Calculated properties

Calculations on PtNi$_{9}$Ge$_{2}$ (No. 123) with DFT (r2SCAN) yield a permittivity at 633 nm (ε1) of -13 and a permittivity at 633 nm (ε2) of 24.